Simulation summary

the 180° domain wall on (010) in polar orthorhombic (Pca21) Hf0.857La0.071Ta0.071O2 (with the tetragonal pattern reversed and the polar layers in register, which is locally Pbca, one random arrangement of 168 sites) was studied in LDA on r2SCAN+rVV10 geometries (remark: not checked against measurements), where its wall energy equals -55 mJ/m² and its mean barrier for the wall to move one step, held flat (with oxygen crossing the cation plane) equals 292 mJ/m².